crystal; case; functional; remark; 0 K thermochemical threshold energy [eV]
gas-phase ion-pair formation e⁻ + C3H8 → nPr⁺ (rearranged) + H⁻ + e⁻; parent molecule: propane; r2SCAN-D4//ωB97X-D3(BJ); not checked against measurements; 10.63
gas-phase ion-pair formation e⁻ + WO(OMe)2 → W(OMe)2⁺ + O⁻ + e⁻; -; ωB97M-V//ωB97X-D3(BJ); not checked against measurements; 12.51